First-principles data

Crystal, Symmetry, System, Functional, Result
Sc7Ga(AsO4)8, I-42m, -, r²SCAN, total magnetic moment per atom 0.00 Bohr magnetons per atom
RbKHfO2(O2), P2_1/c, -, r²SCAN, calculated density 5.08 g/cm³; ΔE vs. competing phases 43 meV per atom
TaNb2Re3, Pm, -, r²SCAN, G 105 GPa; Young's modulus of elasticity 281 GPa
Ti4Al3Si5(0 0 1) surface, Amm2, sites: 1, "RPA, on RPBE's structures", adsorption energy ΔE_ads of H at the random-phase approximation (RPA) level 0.26 eV
Sr2HfZrO6, R-3, -, PBE0, E_f -3.46 eV atom⁻¹
ScAlO3 (scandium aluminate), R-3, -, LDA, calculated E_g (direct) 4.59 eV
LiGdCl4, I41/a, -, HSE06, calculated energy gap 5.80 eV
Pd3Hg, Cmmm, -, r²SCAN, E_f -0.12 eV atom⁻¹
Ba24Ir(BO3)8P7, P-3m1, -, r²SCAN, V/N 22.2 Å³/atom
Ba3Nb4O12, Im-3m, -, r²SCAN, total magnetic moment per atom 0.00 Bohr magnetons per atom
Bi2Cr3O12(0 1 0) surface, C2/c, -, r²SCAN+rVV10, semi-local DFT ionization potential (IP) 7.78 eV; electron affinity χ from a semilocal functional 5.98 eV
MgNiAl6Nb2V6O32, R3, -, r²SCAN+rVV10, V/N 12.0 Å³/atom
HfTi2Mo3C6, R3m, dilute solid solution of copper, r²SCAN, dilute heat of solution of Cu 3.29 eV; enthalpy of solution of Cu at saturation 3.29 eV; misfit volume of Cu 9.0 Å³; enthalpy of solution at saturation relative to that from the pure element 0.00 eV
inverse perovskite Ba3GeO, Pnma, -, r²SCAN+rVV10, calculated density 5.45 g/cm³; ΔE vs. competing phases -34 meV per atom; cohesive energy 4.28 eV atom⁻¹
HfZrN2IBr, Pm, N-site C, "r²SCAN+rVV10, against HSE06's band edges", acceptor-related emission peak energy 1.93 eV; classical barrier for nonradiative carrier capture 2.97 eV
La2TiVO6, P2_1/c, -, r²SCAN, calculated density 6.42 g/cm³; ΔE vs. competing phases 21 meV per atom; cohesive energy 6.86 eV atom⁻¹; electronic DOS g(E_F) 0.34 per eV per atom
NiCu16ZnGe6, Pm, -, HSE06, E_f -0.05 eV atom⁻¹
HgHf2Zr2N3, P6_3/mmc, -, r²SCAN, V/N 14.3 Å³/atom
Hf3TiO8, P-1, -, r²SCAN, calculated density 8.84 g/cm³; ΔE vs. competing phases 27 meV per atom; cohesive energy 7.53 eV atom⁻¹
KNaLa2Ag(BO3)3, Ima2, -, r²SCAN, calculated density 4.63 g/cm³; ΔE vs. competing phases 27 meV per atom; cohesive energy 6.04 eV atom⁻¹
CuSi2P3, Cmc2_1, -, HSE06+D3, E_f -0.25 eV atom⁻¹
Cd3(SH)S2Cl, Pmn21, -, HSE06, calculated E_g (direct) 2.88 eV; calculated E_g (with SOC) 2.87 eV
NiPdSi, Pnma, -, r²SCAN, E_f -0.63 eV atom⁻¹
KBa2CrTa2O9, P-3m1, -, r²SCAN, calculated density 7.43 g/cm³; ΔE vs. competing phases 6 meV per atom; cohesive energy 6.38 eV atom⁻¹